Within r2SCAN, ZnAlPS (R3m, no. 160) (no spin) is found to have a volume of 20 A^3/atom.
Zn3SeS2 (Cc) was studied in HSE06, where its calculated smallest direct gap equals 3.05 eV.